Simulation summary

formula	space group	method	result
Ba2H2O	Ibam	r2SCAN+rVV10	mean Bader charge on barium atoms 1.46 e; mean Bader charge on oxygen atoms -1.43 e; mean Bader charge on hydrogen atoms -0.74 e
green phase BaCuO5Y2	-	r2SCAN+U	mean Bader charge on barium atoms 1.54 e; mean Bader charge on yttrium atoms 2.19 e; mean Bader charge on copper atoms 1.07 e; mean Bader charge on oxygen atoms -1.40 e
Cl7Fe2Fr2	Cm	r2SCAN+U+rVV10	mean Bader charge on francium atoms 0.90 e; mean Bader charge on iron atoms 1.44 e; mean Bader charge on chlorine atoms -0.67 e
AgDySb2	P4/nmm	r²SCAN	mean Bader charge on dysprosium atoms 1.60 e; mean Bader charge on silver atoms -0.14 e; mean Bader charge on antimony atoms -0.73 e
AuSe2	P2_1/m	r²SCAN	mean Bader charge on gold atoms 0.11 e; mean Bader charge on selenium atoms -0.06 e
NiSi2Zr	Cmcm	r²SCAN	mean Bader charge on zirconium atoms 1.59 e; mean Bader charge on nickel atoms -1.22 e; mean Bader charge on silicon atoms -0.19 e
B3O6Y	Ibam	r²SCAN	mean Bader charge on yttrium atoms 2.36 e; mean Bader charge on boron atoms 2.44 e; mean Bader charge on oxygen atoms -1.61 e
Au4Sc3Y	R-3m	r²SCAN	mean Bader charge on yttrium atoms 1.75 e; mean Bader charge on scandium atoms 1.65 e; mean Bader charge on gold atoms -1.67 e
La2Mg3Ga2	C2/m	r²SCAN	mean Bader charge on lanthanum atoms 1.15 e; mean Bader charge on magnesium atoms 0.81 e; mean Bader charge on gallium atoms -2.36 e
HfSe8Zr3	R-3m	r2SCAN+rVV10	mean Bader charge on hafnium atoms 2.08 e; mean Bader charge on zirconium atoms 2.04 e; mean Bader charge on selenium atoms -1.03 e
beta-HNSr	-	r²SCAN	mean Bader charge on strontium atoms 1.49 e; mean Bader charge on nitrogen atoms -1.68 e; mean Bader charge on hydrogen atoms 0.19 e
Cu2GaInO4	P-3m1	r²SCAN	mean Bader charge on copper atoms 0.58 e; mean Bader charge on indium atoms 1.95 e; mean Bader charge on gallium atoms 1.97 e; mean Bader charge on oxygen atoms -1.27 e
langasite-type Ga3O14Si2Sr3Ta	-	r²SCAN	mean Bader charge on strontium atoms 1.68 e; mean Bader charge on gallium atoms 1.98 e; mean Bader charge on tantalum atoms 3.05 e; mean Bader charge on silicon atoms 3.30 e; mean Bader charge on oxygen atoms -1.47 e
ZrInSn2	P4/mmm	r²SCAN	mean Bader charge on zirconium atoms 1.23 e; mean Bader charge on indium atoms 0.01 e; mean Bader charge on tin atoms -0.62 e
Ge2MgPd2Th	P-3m1	r²SCAN	mean Bader charge on thorium atoms 1.82 e; mean Bader charge on magnesium atoms 1.62 e; mean Bader charge on palladium atoms -1.06 e; mean Bader charge on germanium atoms -0.66 e
Sr2AgAu3As4	P-4m2	r²SCAN	mean Bader charge on strontium atoms 1.49 e; mean Bader charge on silver atoms 0.03 e; mean Bader charge on gold atoms -0.56 e; mean Bader charge on arsenic atoms -0.34 e
La3PtSe2	Immm	r2SCAN+rVV10	mean Bader charge on lanthanum atoms 1.59 e; mean Bader charge on platinum atoms -1.98 e; mean Bader charge on selenium atoms -1.40 e
CrIr2Ni	Pmmm	r²SCAN	mean Bader charge on chromium atoms 1.03 e; mean Bader charge on nickel atoms 0.23 e; mean Bader charge on iridium atoms -0.63 e
C3S2SeY6	C2/m	r²SCAN	mean Bader charge on yttrium atoms 1.87 e; mean Bader charge on carbon atoms -2.29 e; mean Bader charge on selenium atoms -1.41 e; mean Bader charge on sulfur atoms -1.48 e
FePW	Pnma	r²SCAN	mean Bader charge on tungsten atoms 0.91 e; mean Bader charge on iron atoms 0.07 e; mean Bader charge on phosphorus atoms -0.99 e
Al6F21NaRb2	C2	r²SCAN	mean Bader charge on rubidium atoms 0.94 e; mean Bader charge on sodium atoms 0.91 e; mean Bader charge on aluminum atoms 2.65 e; mean Bader charge on fluorine atoms -0.89 e
Ca6Au5Zn	Immm	r²SCAN	mean Bader charge on calcium atoms 1.37 e; mean Bader charge on gold atoms -1.46 e; mean Bader charge on zinc atoms -0.91 e
AgCeFrS3	Cmcm	r2SCAN+rVV10	mean Bader charge on francium atoms 0.83 e; mean Bader charge on silver atoms 0.30 e; mean Bader charge on cerium atoms 1.94 e; mean Bader charge on sulfur atoms -1.02 e
Ca4HfN4	P-1	r²SCAN	mean Bader charge on calcium atoms 1.43 e; mean Bader charge on hafnium atoms 2.13 e; mean Bader charge on nitrogen atoms -1.97 e
Ir3Sn7	Im-3m	r²SCAN	mean Bader charge on iridium atoms -1.29 e; mean Bader charge on tin atoms 0.55 e
Cu2GaS4Zn	I-42m	r²SCAN	mean Bader charge on copper atoms 0.61 e; mean Bader charge on zinc atoms 0.95 e; mean Bader charge on gallium atoms 1.30 e; mean Bader charge on sulfur atoms -0.87 e
AuF5Ni	C2/c	r2SCAN+U	mean Bader charge on nickel atoms 1.53 e; mean Bader charge on gold atoms 1.57 e; mean Bader charge on fluorine atoms -0.62 e
LaIn2GaI6	R3	r2SCAN+rVV10	mean Bader charge on lanthanum atoms 1.86 e; mean Bader charge on indium atoms 0.66 e; mean Bader charge on gallium atoms 0.59 e; mean Bader charge on iodine atoms -0.63 e
Mo3Ta3W2	Pmmm	r²SCAN	mean Bader charge on tantalum atoms 0.64 e; mean Bader charge on tungsten atoms -0.64 e; mean Bader charge on molybdenum atoms -0.22 e
Gd3NbO4S3	Pna2_1	r²SCAN	mean Bader charge on gadolinium atoms 2.08 e; mean Bader charge on niobium atoms 2.64 e; mean Bader charge on oxygen atoms -1.27 e; mean Bader charge on sulfur atoms -1.27 e
In4Sr	Cmcm	r²SCAN	mean Bader charge on strontium atoms 1.31 e; mean Bader charge on indium atoms -0.33 e
MoPd12Sn3	P4/mmm	r²SCAN	mean Bader charge on molybdenum atoms 1.04 e; mean Bader charge on palladium atoms -0.30 e; mean Bader charge on tin atoms 0.84 e